Calculated properties

La<sub>2</sub>Ag<sub>3</sub>Ga (space group Pmm2) / r2SCAN / modulus of elasticity in shear 21.5 GPa / Young's modulus 57.8 GPa / Poisson coefficient 0.34 / ρ 7.64 g/cm3 / bulk modulus 53.8 GPa / elastic anisotropy (universal index) 0.74
Ca<sub>5</sub>Ge<sub>2</sub>P<sub>6</sub> (space group Pbam) / r2SCAN / modulus of elasticity in shear 34.1 GPa / Young's modulus 85.0 GPa / Poisson coefficient 0.25 / ρ 3.03 g/cm3 / bulk modulus 55.7 GPa / elastic anisotropy (universal index) 0.58